First-principles data

Formula  Symmetry  Functional  Depth of absorption at 30.4 nm by TDDFT [nm]  Depth of absorption at 58.4 nm by TDDFT [nm]  Reflectance at 30.4 nm by TDDFT [%]  Reflectance at 58.4 nm by TDDFT [%]
Li2CdAl  Pmma  r²SCAN  40.2  40.9  0.10  0.72